[r2SCAN+rVV10] bare Rh(111), surface Rh atom (bonded to 9 Rh, and to Cl of the adsorbate; level with the adsorbate-free surface's top heavy atom; one of 4 alike) beside reacted NbCl5 (split into Cl4Nb (on Rh) and Cl (on Rh)), coverage 1.01 per nm² (remark: other products may be lower): smallest bond length d(Rh–Rh) = 2.63 Å, longest Rh-Rh bond distance = 2.76 Å, Rh(surface)-Cl(adsorbate) bond distance = 2.43 Å